Calculated properties

1. MgCd₄O₅ (space group I4/m), +1% biaxial strain parallel to (100): DFT-PBEsol D(E) averaged from about 0.2 eV below to about 0.2 eV above EF 0.124 states/eV per atom, energy relative to the unstrained structure 1.553 meV atom⁻¹, mean in-plane normal stress in the tension-positive convention 1.987 GPa
2. VRu₂Si (space group P4/mmm): DFT-r2SCAN D(E) averaged from about 0.2 eV below to about 0.2 eV above EF 0.673 states/eV per atom, ⟨vF⟩ 3.766 10⁵ m/s, arithmetic mean of the Voigt and Reuss shear moduli 129.9 GPa, Young's modulus (Voigt–Reuss–Hill average) 337.5 GPa, elastic stiffness constant C11 447.0 GPa, elastic stiffness constant C12 184.9 GPa